Formula & Symmetry & Case & Functional & Remark & Result \\
\hline
AuIn8 & I4/mmm, tetragonal & (1 0 0) surface, 19.6 Å thick layer & r2SCAN & doubtful: the cells may differ in a second way, such as a distortion that only some of them made, so their differences needn't come from the stated change & surface energy 0.36 J/m2 \\
Rh3CuAl4 & Pmmm & Ni substituting for Cu, 1 in 4 & r2SCAN+rVV10 & - & ΔE_sub -0.70 eV \\
Y5Bi4S & I4/m, tetragonal & neutral vacant yttrium site (Va_Y) (next to 4 Bi and 2 S), cell size N_atoms = 30 & LDA & - & electronic density of states near the Fermi level (within about 0.4 eV) 0.247 states/eV per atom \\
Cu7PtAu & Imm2, orthorhombic & - & BEEF-vdW & doubtful: it includes the strain energy of another functional's geometry & Pt8Au–Cu8Au mixing energy (Immm endmembers as reference) -63.60 meV atom⁻¹ \\
ordered Cs0.5Rb0.5CdP & P-3m1, trigonal & neutral antisite cesium on the rubidium sublattice (Cs_Rb), cell size N_atoms = 24 & PBEsol+D3 & - & calculated width of the largest electronic gap close to EF 0.304 eV; calculated HOMO-LUMO energy gap ΔEHL 0.304 eV \\
ordered BeGeP0.5Sb0.5As & C2, monoclinic & - & r2SCAN+rVV10 & - & hole effective mass (harmonic mean over directions) 0.168 m0 \\
ordered W0.25Mo0.75Ru & P-6m2, hexagonal & - & r2SCAN & - & calculated electronic band gap 0.00 eV \\
InB4N4P & R3m, rhombohedral & neutral antisite nitrogen on the phosphorus sublattice (N_P), 40-atom supercell, referenced to the pure elements & WC & doubtful: it includes the strain energy of another functional's geometry & E_f -2.32 eV \\
TiMoGe & Pnma, orthorhombic & - & r2SCAN & - & electronic density of states near the Fermi level (within about 0.4 eV) 0.500 states/eV per atom \\
La5AgTe8 & I-4, tetragonal & neutral antisite silver on the tellurium sublattice (Ag_Te) (site 1 of 2), 28-atom supercell, referenced to the pure elements & vdW-DF3-opt2 & doubtful: it includes the strain energy of another functional's geometry & E_f 2.41 eV \\
Y4S3O4 & Amm2, orthorhombic & fluorine replacing oxygen (F_O) (site 2 of 3), 1/12 substitution & HSE06 & doubtful: it includes the strain energy of another functional's geometry & ΔE_sub 0.47 eV \\
Zr2Rh2In & P4/mbm, tetragonal & (1 0 0) surface, 7.5 Å thick layer & HSE06 & - & calculated electronic band gap 0.00 eV \\
Na2UO3 & C2/m, monoclinic & (0 1 0) surface, 10.2 Å thick layer & HISS & - & electron affinity (EA) 1.34 eV \\
LaRhGe & I4_1md, tetragonal & (1 1 0) surface, 4.6 Å thick layer & PBEsol & - & surface energy 1.12 J/m2 \\
ordered Zr0.5Ti0.5Ge2O6 & C2, monoclinic & neutral interstitial lithium (Li_i), cell size N_atoms = 36 & LC-ωPBE & - & calculated HOMO-LUMO energy gap ΔEHL 7.737 eV; total spin moment ms of the cell 1 μB; largest atomic spin magnetic moment 0.739 μB \\
TiTaW2 & Imm2, orthorhombic & (0 1 0) surface, 6.8 Å thick layer & HSE06 & doubtful: it includes the strain energy of another functional's geometry & surface energy 3.01 J/m2 \\
Pb4GeSe5 & I4, tetragonal & - & SevenNet-0 (machine-learned potential) & - & volume 29.2 Å3/atom \\
Ru5Ir4 & I4/mmm, tetragonal & (1 0 0) surface, 4.0 Å thick layer & r2SCAN & - & vacuum work function 4.45 eV \\
Zr3NbC2N2 & P-6m2, hexagonal & - & HISS & - & calculated electronic band gap 0.00 eV \\
ZnAlAsSe & R3m & Sb substituting for Se, 1 in 7 & WC & doubtful & total spin moment ms of the cell 0.000 μB; largest atomic spin magnetic moment 0.000 μB \\
ordered TaMoS1.5Se2.5 & P3m1, trigonal & - & rVV10 & - & electronic density of states near the Fermi level (within about 0.4 eV) 0.401 states/eV per atom \\
Ta8Ni & I4/mmm, tetragonal & (1 1 0) surface, 13.5 Å thick layer & r2SCAN & - & surface energy 2.78 J/m2 \\
Y2NiZn & Fm-3m, cubic & (1 1 0) surface, 9.7 Å thick layer & r2SCAN & - & electronic density of states near the Fermi level (within about 0.2 eV) 0.724 states/eV per atom \\
Zr4Ta4Rh & I4/mmm, tetragonal & - & r2SCAN+SOC & - & electronic density of states near the Fermi level (within about 0.4 eV) 1.203 states/eV per atom; Zr8Rh–Ta8Rh mixing energy (I4/mmm endmembers as reference) 186.8 meV atom⁻¹ \\
NaIBr2 & P63/mmc & (11-20) surface, 11.5 Å film & PBEsol & - & surface energy 0.10 J/m2 \\
YSc7 & Fm-3m, cubic & zirconium replacing yttrium (Zr_Y), 1/4 substitution & r2SCAN+SOC & - & electronic density of states near the Fermi level (within about 0.4 eV) 1.718 states/eV per atom \\
MgCd2Hg4Te7 & P1, triclinic & aluminum replacing cadmium (Al_Cd) (site 2 of 2), 1/4 substitution & HSE06 & doubtful: it includes the strain energy of another functional's geometry & ΔE_sub 0.86 eV \\
Y4AgZn & P4/mmm, tetragonal & (1 1 0) surface, 12.5 Å thick layer & r2SCAN & - & surface energy 1.00 J/m2 \\
Bi2S2Se & R-3m, rhombohedral & - & rVV10 & - & hole effective mass (harmonic mean over directions) 0.387 m0; modulus of rigidity (Hill average) 21.75 GPa; polycrystalline Young's modulus (Hill) 54.81 GPa; C11 86.30 GPa; C12 27.43 GPa \\
Y5S6 & C2/m & - & MACE-MPA-0 (machine-learned potential) & - & bulk modulus B0 68 GPa \\
PbSnSSe & R3m, rhombohedral & - & HSE06 & - & calculated HOMO-LUMO energy gap ΔEHL 0.095 eV \\
Nb2MoGa2 & P4/mbm, tetragonal & neutral interstitial oxygen (O_i), 30-atom supercell, referenced to the pure elements & PBEsol & - & E_f -2.51 eV \\